Computed values

| compound | system | functional | remark | result |
|---|---|---|---|---|
| substrate-free film of 8 cation layers cut parallel to (001) from crystalline GeO₂ of the α-PbO₂ structure type (Pbcn) | Miller indices referred to a 4.3 × 5.3 × 4.8 Å cell, clean surface | r2SCAN+rVV10 | not checked against measurements | CN_eff (cation layer 1 from the surface, two-face average) 4.8 |
| C2/m β-Ga₂O₃ as a free-standing (010) film of 10 cation layers | orientation given for a 12.2 × 3.0 × 5.8 Å bulk cell, 2 × 2 nitrogen atoms replacing 2 × 3 oxygen atoms per 69 Å² cell on each face | r2SCAN+rVV10 | not checked against measurements; it may have no barrier to the lower form; only metastable | layer-resolved ECoN, cation layer 1 from the higher-E_vac surface 3.3; layer-resolved ECoN, cation layer 2 from the higher-E_vac surface 4.1; layer-resolved ECoN, cation layer 3 from the higher-E_vac surface 4.4; layer-resolved ECoN, cation layer 4 from the higher-E_vac surface 4.8; layer-resolved ECoN, cation layer 5 from the higher-E_vac surface 4.9; layer-resolved ECoN, cation layer 6 from the higher-E_vac surface 4.9 |